crystal  symmetry  case  theory  closest Sb···Sb contact [Å]  shortest Sb–Mo distance [Å]  closest Mo···Mo contact [Å]
Mo (molybdenum)  Im-3m, cubic  randomly distributed substitutional Sb on Mo sites, N_defects/N_sites = 12.0/100  DFT (PBEsol)  2.87  2.66  2.54